Calculated properties

We ran RPBE on rescaled r2SCAN geometries on an extra F atom in amorphous Ru70Ta30 (in one cell, at the most stable site, with nearby atoms Ta 2.16, Ta 2.20, Ta 2.24, Ru 2.29 Å away, without zero-point energy) (remark: not checked against measurements; the glass itself settled at a site, which makes this unsure; a most stable site has a host atom moved to another place, and a lower one may have been missed; a learned potential made the glass) and found that its solution energy per atom at the energetically most favourable site, relative to F₂(g) is -1.01 eV.
When an excess fluorine atom in a-TaN (one cell, most stable site, distances to neighboring Ta atoms 2.23, 2.31 and 2.33 Å, without ZPE correction) is calculated with PBEsol on rescaled r2SCAN geometries (remark: not checked against measurements; a most stable site has a host atom moved to another place, and a lower one may have been missed; a learned potential made the glass), the solution energy per atom at the energetically most favourable site, relative to F₂(g) is -3.82 eV.
When an excess helium atom in a-Ta₃₆Si₁₄N₅₀ (in one cell, at the most stable site, with nearby atoms N 2.28, N 2.34, N 2.46, Ta 2.74, Ta 3.01, Ta 3.28, Ta 3.39 Å away, without zero-point energy) is calculated with RPBE on rescaled r2SCAN geometries (remark: not checked against measurements; a learned potential made the glass), the solution energy of helium at the most stable site per atom, w.r.t. He gas is 0.80 eV.
We ran PBEsol on rescaled r2SCAN geometries on an excess fluorine atom in a-TaC (ensemble average over cells, no zero-point contribution) (remark: not checked against measurements; the glass itself settled at a site, which makes this unsure; a most stable site has a host atom moved to another place, and a lower one may have been missed; a site's energy may be too low, if the glass itself settled; a learned potential made the glass) and found that its solution energy per atom at the energetically most favourable site, relative to F₂(g) is -3.89 eV.
We ran RPBE on rescaled r2SCAN geometries on an excess argon atom in a-W₂N (in one cell, at the most stable site, with nearby atoms N 2.49, W 2.51, N 2.59, N 2.75, N 2.85, N 2.87, W 2.94, W 3.10, W 3.12, W 3.14 Å away, without zero-point energy) (remark: not checked against measurements; a cell of the glass isn't fully settled; a most stable site has a host atom moved to another place, and a lower one may have been missed; a learned potential made the glass) and found that its solution energy of argon at the most stable site per atom, w.r.t. Ar gas is 4.52 eV.
We ran r²SCAN on an excess oxygen atom in a-Ta₅₀Si₂₀N₃₀ (single cell, lowest-energy site, Ta neighbors at 2.09, 2.11, 2.15 and 2.20 Å, no ZPE) (remark: not checked against measurements; the glass itself settled at a site, which makes this unsure; a site's energy may be too low, if the glass itself settled; a most stable site has a host atom moved to another place, and a lower one may have been missed; a learned potential made the glass) and found that its solution energy per atom at the most stable site relative to triplet O₂ gas is -3.86 eV.
We ran RPBE on rescaled r2SCAN geometries on an excess carbon atom in a-Ti₃₅Si₂₂N₄₃ (in one cell, at the most stable site, with nearby atoms Si 1.88, Ti 2.04, Ti 2.05, Ti 2.22, Ti 2.22 Å away, without zero-point energy) (remark: not checked against measurements; a site's energy may be too low, if the glass itself settled; a cell of the glass isn't fully settled; a most stable site has a host atom moved to another place, and a lower one may have been missed; a learned potential made the glass) and found that its E_s at the most stable site per atom (diamond reference) is 0.11 eV.
We ran RPBE on rescaled r2SCAN geometries on an excess argon atom in a-TiN (in one cell, at the most stable site, with nearby atoms Ti 2.68, Ti 2.71, N 2.76, N 2.77, Ti 2.82, Ti 2.89, N 2.93, N 2.94, N 3.06, N 3.07, Ti 3.23, Ti 3.36, Ti 3.37 Å away, without zero-point energy) (remark: not checked against measurements; a site's energy may be too low, if the glass itself settled; a most stable site has a host atom moved to another place, and a lower one may have been missed; a learned potential made the glass) and found that its solution energy of argon at the most stable site per atom, w.r.t. Ar gas is 3.26 eV.
When an extra Cl atom in amorphous W2C (in one cell, at the most stable site, with nearby atoms W 2.36, W 2.37, W 2.45, W 2.50 Å away, without zero-point energy) is calculated with RPBE on rescaled r2SCAN geometries (remark: not checked against measurements; a most stable site has a host atom moved to another place, and a lower one may have been missed; a learned potential made the glass), the solution energy per atom at the energetically most favourable site, relative to Cl₂(g) is 2.15 eV.
When an extra Br atom in amorphous TiSi (in one cell, at the most stable site, with nearby atoms Ti 2.49, Ti 2.51, Ti 2.55, Ti 2.60, Ti 2.68 Å away, without zero-point energy) is calculated with PBEsol on rescaled r2SCAN geometries (remark: not checked against measurements; a site's energy may be too low, if the glass itself settled; a most stable site has a host atom moved to another place, and a lower one may have been missed; a learned potential made the glass), the solution energy per atom at the energetically most favourable site, relative to Br₂(g) is 0.22 eV.
We ran r²SCAN on an excess nitrogen atom in a-W₂C (single cell, most stable site, neighbours W 2.02, 2.05, 2.07, 2.13, 2.55 Å, no ZPE) (remark: not checked against measurements; a most stable site has a host atom moved to another place, and a lower one may have been missed; a learned potential made the glass) and found that its solution energy per atom at the energetically most favourable site, relative to N₂(g) is -1.39 eV.
When an excess nitrogen atom in a-W₃₆Si₁₄N₅₀ (in one cell, at the most stable site, with nearby atoms Si 1.69, Si 1.74, W 2.15, W 2.30 Å away, without zero-point energy) is calculated with RPBE on rescaled r2SCAN geometries (remark: not checked against measurements; the glass itself settled at a site, which makes this unsure; a learned potential made the glass), the solution energy per atom at the energetically most favourable site, relative to N₂(g) is -0.67 eV.